Relaxed structures from a DFT study of randomly placed interstitial C atoms in CoAl (Pm-3m); 11.8 per 100 lattice sites, begun with parallel moments

They can include metastable forms, forms that only their symmetry keeps from distorting, and reference structures, such as a clean host or a free molecule. Many lattices were held, and may come from another functional. Learned potentials proposed many of the starting structures, and made any amorphous part.

A periodic cell (106 Al, 25 C and 106 Co atoms, net moment 38.1 μB), relaxed in PBEsol with the lattice free:
237
Lattice="-0.0056 -11.9261 5.7953 2.9019 -5.9733 -11.6136 14.4165 2.9812 2.8828" pbc="T T T"
Al 4.246 -7.542 -10.117
Co 11.623 -6.037 -8.86
Co 8.565 -6.049 -8.803
Co 14.497 -3.315 -8.75
Co 2.86 -9.03 -8.693
Co 5.678 -8.998 -8.679
Co 5.693 -6.207 -8.651
Co 2.866 -6.016 -8.709
C 5.732 -4.469 -8.677
Co 17.235 -3.005 -8.479
Al 13.107 -7.485 -7.364
Al 10.156 -7.413 -7.435
Al 10.101 -4.591 -7.402
Al 7.142 -10.485 -7.318
Al 4.199 -7.545 -7.306
Al 7.206 -7.527 -7.325
Al 13.067 -4.611 -7.335
Al 4.198 -13.413 -7.231
Al 4.265 -10.449 -7.24
Al 15.884 -4.609 -7.237
Al 4.221 -4.453 -7.22
Al 7.272 -4.531 -7.247
Co 5.725 -12.01 -6.061
Co 11.629 -11.837 -6.073
Co 5.699 -6.042 -6.088
Co 11.597 -6.035 -6.128
Co 8.922 -8.886 -5.977
Co 8.706 -6.064 -5.956
Co 5.793 -14.641 -5.879
Co 8.718 -11.823 -5.872
Co 11.611 -8.911 -5.924
Co 2.876 -6.038 -5.86
Co 14.458 -6.04 -5.856
Co 11.602 -3.154 -5.917
Co 8.686 -3.095 -5.867
Co 14.47 -3.104 -5.867
Co 2.854 -14.872 -5.758
Co 2.842 -11.944 -5.801
Co 2.853 -8.972 -5.792
C 7.208 -8.977 -5.768
Co 14.475 -8.957 -5.83
Co 5.488 -8.894 -5.809
Co 5.735 -3.061 -5.775
Co 2.922 -2.967 -5.816
Co 17.227 -8.951 -5.646
Al 13.023 -13.399 -4.463
Al 13.001 -7.567 -4.457
Al 7.294 -4.613 -4.508
Al 10.094 -4.584 -4.521
Al 13.041 -4.544 -4.487
Al 10.047 -1.569 -4.457
Al 13.082 -1.63 -4.465
Al 7.2 -16.366 -4.355
Al 10.098 -13.367 -4.417
Al 7.231 -13.343 -4.394
Al 15.851 -10.487 -4.367
Al 4.267 -10.408 -4.36
Al 12.983 -10.373 -4.421
Al 10.165 -10.29 -4.409
Al 10.099 -7.505 -4.355
Al 15.867 -7.447 -4.37
C 5.752 -6.007 -4.367
C 11.579 -6.041 -4.386
Al 1.576 -4.484 -4.355
Al 4.232 -4.515 -4.412
Al 15.907 -4.542 -4.448
Al 7.25 -1.636 -4.352
Al 15.956 -1.535 -4.444
Al 4.223 -16.364 -4.32
Al 4.251 -13.385 -4.35
C 5.762 -11.867 -4.346
C 11.53 -11.892 -4.312
Al 7.243 -10.424 -4.316
Al 4.243 -7.482 -4.324
Al 7.305 -7.433 -4.31
C 10.148 -14.986 -3.073
C 11.562 -1.521 -3.056
Co 11.869 -14.999 -2.973
Co 14.45 -3.343 -2.963
C 7.193 -3.202 -2.986
Co 8.926 -3.177 -2.957
Co 2.903 -14.832 -2.878
Co 8.425 -14.821 -2.924
C 14.418 -13.513 -2.899
Co 2.928 -11.907 -2.875
Co 14.399 -11.76 -2.858
C 8.713 -10.437 -2.888
Co 14.426 -9.223 -2.902
Co 2.929 -8.991 -2.939
Co 5.806 -8.889 -2.885
C 14.39 -7.513 -2.894
Co 2.874 -5.982 -2.895
Co 8.696 -5.972 -2.869
Co 14.492 -5.808 -2.947
Co 11.514 -3.276 -2.95
Co 5.476 -3.146 -2.885
Co 2.891 -2.97 -2.931
C 14.505 -1.639 -2.94
Co 5.703 -14.661 -2.803
Co 8.62 -12.189 -2.761
Co 11.554 -8.919 -2.822
Co 8.656 -8.688 -2.734
Co 11.524 -6.02 -2.656
Co 5.774 -11.984 -2.62
Co 11.581 -11.824 -2.569
Co 5.735 -5.977 -2.639
Al 1.371 -4.354 -1.603
Al 1.378 -1.527 -1.552
Al 1.55 -10.432 -1.5
Al 4.379 -10.406 -1.493
Al 1.527 -7.56 -1.526
Al 4.374 -7.514 -1.487
Al 15.956 -4.512 -1.478
Al 7.3 -1.84 -1.454
Al 4.259 -1.537 -1.475
Al 10.13 -1.538 -1.492
Al 12.964 -1.416 -1.518
Al 10.194 -13.583 -1.445
Al 15.882 -13.357 -1.354
Al 15.894 -10.416 -1.38
Al 7.167 -10.332 -1.39
Al 10.111 -10.263 -1.36
Al 12.948 -7.519 -1.352
Al 15.917 -7.517 -1.426
Al 4.26 -4.532 -1.408
Al 10.117 -4.542 -1.358
Al 12.951 -4.539 -1.449
Al 7.152 -13.501 -1.31
Al 13.035 -13.457 -1.349
Al 4.273 -13.386 -1.343
Al 13.045 -10.352 -1.324
Al 7.206 -7.402 -1.343
Al 10.092 -7.422 -1.328
Al 7.224 -4.559 -1.339
C 7.043 -0.012 -0.617
Co 2.958 -8.961 -0.237
Co 14.435 0.045 -0.168
C 10.108 -11.923 -0.069
Co 11.599 -2.958 -0.085
Co 2.752 -2.839 -0.057
Co 14.402 -2.739 -0.104
Co 2.761 -0.225 -0.057
Co 8.791 -0.097 -0.12
Co 11.556 0.007 -0.124
Co 5.761 -11.873 -0.029
Co 8.381 -11.912 0.04
Co 2.95 -11.807 0.023
Co 5.755 -8.918 0.044
Co 2.875 -6.302 -0.009
Co 5.73 -5.973 0.031
Co 11.548 -5.988 0.018
C 2.726 -4.581 -0.018
C 14.422 -4.459 -0.001
Co 5.653 -3.023 0.004
Co 8.742 -3.018 0.008
Co 11.832 -11.878 0.058
Co 14.484 -11.869 0.089
Co 8.612 -8.877 0.07
Co 11.546 -8.917 0.058
Co 14.446 -8.894 0.071
Co 14.43 -6.198 0.055
Co 8.67 -5.92 0.066
Co 5.419 -0.11 0.124
Al 7.15 -4.481 1.333
Al 10.212 -1.478 1.347
Al 7.18 -1.429 1.3
Al 12.973 -1.408 1.334
Al 7.182 1.332 1.323
Al 12.962 1.346 1.345
Al 10.147 1.39 1.339
Al 10.036 -10.363 1.426
Al 15.961 -10.337 1.409
Al 7.146 -7.409 1.435
Al 10.143 -7.427 1.413
Al 12.895 -4.531 1.429
Al 10.218 -4.424 1.359
Al 1.647 -13.362 1.481
Al 4.32 -13.428 1.459
Al 4.387 -10.46 1.54
Al 1.483 -10.338 1.491
Al 7.176 -10.323 1.514
Al 13.019 -10.332 1.487
C 2.969 -8.863 1.46
Al 1.352 -7.467 1.503
Al 4.434 -7.375 1.534
Al 12.895 -7.415 1.465
Al 4.236 -4.552 1.464
Al 1.378 -4.437 1.542
Al 4.181 -1.599 1.479
C 5.894 -11.986 1.732
Co 14.408 -3.018 2.517
C 7.233 -2.951 2.748
Co 11.384 -11.709 2.837
Co 8.727 -5.612 2.835
Co 5.505 -3.087 2.827
Co 8.956 -2.96 2.793
Co 11.635 -2.937 2.793
Co 11.586 -0.045 2.817
Co 2.877 -11.88 2.936
Co 8.63 -11.885 2.934
Co 14.708 -11.851 2.895
Co 8.667 -9.051 2.9
Co 11.503 -8.928 2.866
Co 14.461 -8.451 2.875
C 8.664 -7.315 2.915
Co 2.802 -5.997 2.921
Co 5.768 -5.875 2.883
Co 11.507 -5.914 2.853
Co 14.438 -5.896 2.853
Co 14.391 -0.007 2.867
C 14.517 -10.134 2.997
Co 5.744 -8.87 2.972
Co 2.874 -8.84 3.169
Co 6.017 -11.897 3.483
C 14.33 -2.954 4.227
Al 1.332 -10.394 4.334
Al 12.859 -10.425 4.285
Al 4.419 -7.338 4.337
Al 12.913 -7.322 4.303
Al 12.934 -4.53 4.303
Al 7.229 -4.428 4.291
Al 10.224 -4.36 4.303
Al 12.917 -1.424 4.297
Al 4.354 -10.363 4.407
Al 10.084 -10.385 4.363
Al 7.252 -10.098 4.415
Al 10.196 -7.473 4.362
Al 7.149 -7.381 4.393
Co 14.379 -8.932 5.47
Co 11.521 -5.903 5.735
C 2.793 -10.406 5.808
Co 8.716 -8.907 5.846
Co 11.559 -8.937 5.754
Co 14.385 -5.93 5.811
Co 5.732 -8.812 5.853
C 14.293 -8.955 7.196
Al 12.936 -7.334 7.186

A periodic cell (106 Al, 25 C and 106 Co atoms, net moment 32.7 μB), relaxed in PBEsol with the lattice free:
237
Lattice="0.0124 -5.8613 11.4033 -8.7815 8.9218 5.7575 -11.7592 -8.9346 -2.9345" pbc="T T T"
Al -13.205 -7.391 -1.519
Al -10.352 -7.408 -1.541
Co -11.749 -8.808 -0.1
Co -14.634 -5.952 -0.054
Co -11.768 -5.973 -0.095
Co -8.857 -5.913 -0.101
Co -9.022 -3.251 -0.071
Co -5.866 -2.8 0.06
Al -13.175 -7.372 1.381
Al -10.314 -7.355 1.353
Al -10.353 -4.624 1.431
Al -13.202 -4.549 1.391
Al -7.345 -4.469 1.378
Al -15.96 -4.39 1.413
Al -13.227 -1.517 1.406
Al -4.47 -1.424 1.449
Al -1.439 -1.343 1.415
Al -4.399 1.506 1.382
Al -4.579 -4.327 1.492
C -11.726 -2.981 1.472
Al -10.238 -1.463 1.455
Al -7.37 -1.386 1.543
C -8.87 -3.066 1.629
Co -11.742 -8.876 2.724
Co -8.868 -8.9 2.654
Co -11.746 -5.994 2.837
Co -14.628 -5.94 2.829
Co -8.817 -5.949 2.828
Co -5.996 -5.894 2.83
Co -17.479 -2.903 2.819
Co -17.533 0.051 2.791
Co -2.986 -3.181 2.889
Co -14.546 -2.987 2.87
Co -5.985 -2.953 2.9
C -2.944 -1.451 2.897
Co -14.59 0.043 2.867
Co -8.876 0.027 2.923
Co -5.839 0.035 2.881
Co -2.926 0.282 2.864
Co -9.049 2.967 2.947
Co -5.559 2.998 2.876
C -7.3 2.968 2.993
Co -11.774 0.118 3.144
Co -11.703 -3.056 3.197
Co -8.873 -2.948 3.303
Al -10.359 -10.388 4.103
Al -10.315 -7.509 4.128
Al -7.457 -7.53 4.106
Al -13.21 -10.322 4.155
Al -13.218 -7.471 4.188
Al -16.021 -1.456 4.196
Al -19.066 -1.339 4.192
Al -1.349 -1.335 4.248
Al -13.218 -4.599 4.273
Al -10.257 -4.641 4.326
Al -15.993 -4.385 4.25
Al -4.608 -4.436 4.297
Al -13.296 -1.469 4.292
Al -4.515 -1.49 4.291
Al -7.336 1.336 4.269
Al -16.089 1.535 4.264
Al -13.277 1.616 4.344
Al -4.298 1.563 4.328
Al -7.144 4.57 4.34
Al -7.389 -4.433 4.425
Al -7.35 -1.466 4.365
Al -10.223 -1.348 4.394
Al -10.232 1.532 4.411
Al -10.433 4.504 4.369
C -5.945 -6.043 4.639
Co -8.889 -9.03 5.449
C -2.897 -4.405 5.423
Co -11.859 -11.873 5.517
Co -11.775 -8.949 5.528
Co -8.856 -6.146 5.529
Co -14.66 -8.951 5.633
Co -11.727 -6.092 5.64
Co -14.647 -6.003 5.646
Co -0.025 -2.877 5.62
Co -2.84 -2.67 5.606
C -17.566 -1.398 5.648
C -8.784 4.509 5.65
Co -17.548 -3.13 5.668
Co -14.575 -3.007 5.715
C -11.766 -1.715 5.746
Co -5.85 -0.187 5.745
Co -2.904 0.048 5.677
Co -14.667 0.099 5.688
Co -17.612 0.328 5.66
C -5.848 1.561 5.741
Co -14.694 3.142 5.704
Co -11.738 -3.409 5.758
Co -8.933 -2.884 5.805
Co -5.901 -2.9 5.768
Co -11.83 0.046 5.753
Co -8.741 0.051 5.765
Co -8.565 2.783 5.769
Co -5.72 3.294 5.78
Co -12.005 3.457 5.782
Co -11.746 6.053 5.846
Co -8.767 6.254 5.79
C -11.774 1.786 5.855
Co -5.988 -5.525 6.341
Al -10.478 -10.55 6.817
Al -13.204 -10.423 6.986
Al -7.425 -7.684 6.982
Al -10.323 -7.589 6.95
Al -13.194 -7.514 6.97
Al -19.167 -1.4 7.043
Al -16.058 -7.349 7.1
Al -16.035 -4.561 7.057
Al -13.238 -4.644 7.067
Al -10.213 -4.576 7.111
Al -1.472 -4.314 7.053
Al -4.176 -4.236 7.106
Al -4.317 -1.453 7.132
Al -16.041 -1.359 7.056
Al -16.144 1.6 7.088
Al -7.296 4.603 7.147
Al -4.177 -7.061 7.161
Al -7.634 -4.202 7.227
Al -7.401 -1.511 7.161
Al -10.214 -1.369 7.201
Al -13.275 -1.344 7.153
Al -7.325 1.399 7.234
Al -10.157 1.528 7.194
Al -4.267 1.488 7.152
Al -13.341 1.602 7.217
Al -10.266 4.494 7.164
C -8.71 -6.096 7.273
Co -9.014 -9.287 7.943
Co -5.53 -8.85 7.885
C -5.908 -4.749 8.164
Co -9.083 -11.926 8.341
Co -11.798 -11.877 8.415
Co -11.759 -8.991 8.376
Co -11.75 -6.23 8.415
C -16.12 -2.997 8.381
Co -17.858 -2.933 8.433
Co -11.776 -14.726 8.462
Co -14.435 -8.953 8.466
Co -14.581 -6.013 8.495
Co -17.609 -5.854 8.503
Co -14.387 -2.936 8.47
Co -5.79 -2.915 8.518
Co -11.764 -2.752 8.539
Co -14.704 0.057 8.521
Co -11.769 0.084 8.542
Co -8.729 3.026 8.511
Co -8.776 6.065 8.518
Co -2.821 -5.774 8.59
C -11.691 -4.498 8.575
Co -8.922 -2.86 8.607
Co -2.885 -2.893 8.555
Co -5.87 -0.266 8.593
Co -8.766 -0.031 8.59
C -5.79 1.474 8.619
Co -11.743 3.007 8.573
Co -5.843 3.221 8.579
Co -5.956 -6.497 8.716
Co -8.947 -5.731 8.945
C -8.805 -8.92 9.59
C -5.928 -8.308 9.611
Al -10.343 -10.458 9.765
Al -16.26 -1.524 9.815
Al -10.22 1.476 9.828
Al -13.191 -10.463 9.862
Al -7.2 -10.154 9.874
Al -13.148 -7.465 9.912
Al -10.331 -7.515 9.869
Al -15.997 -7.33 9.933
Al -16.009 -4.457 9.896
Al -19.133 -4.34 9.883
Al -10.087 4.524 9.862
Al -7.365 4.55 9.945
Al -13.239 -4.411 9.966
Al -7.278 -4.395 10.03
Al -4.427 -4.43 9.964
Al -1.527 -4.318 10.026
Al -7.359 -1.623 9.965
Al -4.352 -1.565 9.983
Al -13.174 -1.367 9.992
Al -10.318 -1.406 9.982
Al -13.185 1.45 10.032
Al -7.358 1.576 10.006
Al -4.172 -7.263 10.067
Al -10.204 -4.189 10.098
Al -7.617 -7.272 10.239
Co -11.668 -5.812 11.084
Co -11.768 -9.067 11.153
Co -14.943 -0.173 11.155
Co -14.55 -8.88 11.328
C -19.031 -5.879 11.307
Co -14.543 -5.905 11.339
Co -17.288 -5.824 11.339
Co -17.619 -3.017 11.282
Co -14.588 -2.956 11.299
Co -8.782 -0.202 11.329
Co -11.715 -2.895 11.351
Co -5.842 -2.941 11.425
Co -2.902 -2.925 11.408
Co -6.122 -0.072 11.381
C -4.406 0.041 11.4
Co -11.441 2.812 11.35
Co -8.76 3.242 11.356
Co -5.879 -5.865 11.455
Co -2.921 -5.787 11.456
Co -8.877 -5.726 11.512
Co -8.816 -2.888 11.474
Co -11.555 0.122 11.511
C -8.878 1.511 11.493
C -13.349 0.148 11.848
Al -16.123 -1.57 12.582
Al -15.979 -7.332 12.832
C -11.749 -5.876 12.813
Al -19.147 -4.404 12.757
Al -16.005 -4.403 12.77
Al -7.334 -4.405 12.85
Al -13.175 -4.333 12.808
Al -12.976 -1.631 12.794
Al -4.255 -1.472 12.846
Al -7.235 1.573 12.835
Al -10.3 -4.31 12.895
Al -10.279 -1.455 12.872
Al -7.361 -1.489 12.87
Al -10.212 1.57 13.053
C -16.162 -2.809 14.24
Co -14.419 -2.779 14.268
Co -11.64 0.127 14.285
C -7.273 0.118 14.264
Co -5.496 0.093 14.293
Co -11.724 -2.874 14.384
Co -9.022 -0.007 14.442
Co -9.002 3.251 14.352
Al -13.235 -1.124 15.638
Al -7.221 1.637 15.767
Al -10.272 1.654 15.783
